Computed values

CaSnTe2 (space group P4/mmm) / r2SCAN / electron effective mass: 0.11 m_e